DFT results

TiGe<sub>2</sub>O<sub>6</sub> (#58)
functional: r²SCAN
net magnetic moment μ: 0.0 μ_B/atom